Simulation summary

Crystal & Symmetry & System & Functional & Result \\
\hline
Co4 Rh1 & I4/mmm & (001) surface, 8.7 Å film & BEEF-vdW & density of states within about 0.2 eV of the Fermi level 1.133 states/eV per atom; spin polarisation near the Fermi level -53.83 %; largest spin moment on one atom 1.859 μB \\
Ga2Ge2O7 & P21/c & (010) surface, 4.9 Å film & PBEsol & surface energy 0.78 J/m2 \\